First-principles data

Cs2BrClF2 (space group I4mm) was studied in r2SCAN, where its volume equals 30.0 Å³ per atom.